When cubic IrMgSb in F4̄3m is calculated with GGA-PBEsol, the enthalpy of formation is -0.35 eV atom⁻¹.